TiSi2 (titanium silicide) (Fddd) (C54 structure, axes b < a < c, in shear on (011) along [0-11], other stresses relaxed) was studied in GGA-PBEsol, where its true shear stress at a shear strain of 1.4% equals 1.92 GPa, its true shear stress at a shear strain of 3.5% equals 4.73 GPa, its true shear stress at a shear strain of 7% equals 9.01 GPa, its true shear stress at a shear strain of 10.5% equals 13.0 GPa, its true shear stress at a shear strain of 14% equals 16.4 GPa and its true shear stress at a shear strain of 17.5% equals 18.5 GPa.

NiSi (Pnma) (MnP-type structure, axes b < a < c, in shear on (100) along [010], other stresses relaxed) was studied in RPBE (remark: the structure may change to another form before the highest stress; not well converged with the k-mesh, so an early peak may not be real), where its true shear stress at a shear strain of 19.2% equals 11.5 GPa and its true shear stress at a shear strain of 21% equals 11.0 GPa.

Within GGA-PBEsol, WSi2 (tungsten silicide) (I4/mmm) (C11b structure, in shear on (010) along [100], other stresses relaxed) is found to have a true shear stress at a shear strain of 1.4% of 3.00 GPa, a true shear stress at a shear strain of 3.5% of 7.42 GPa, a true shear stress at a shear strain of 7% of 14.5 GPa, a true shear stress at a shear strain of 10.5% of 21.0 GPa and a true shear stress at a shear strain of 14% of 26.6 GPa.

AlAs (F-43m) (in shear on (111) along [1-10], other stresses relaxed) was studied in GGA-PBEsol, where its true shear stress at a shear strain of 1.4% equals 0.45 GPa, its true shear stress at a shear strain of 3.5% equals 1.11 GPa, its true shear stress at a shear strain of 7% equals 2.16 GPa, its true shear stress at a shear strain of 10.5% equals 3.11 GPa, its true shear stress at a shear strain of 14% equals 3.93 GPa and its true shear stress at a shear strain of 17.5% equals 4.60 GPa.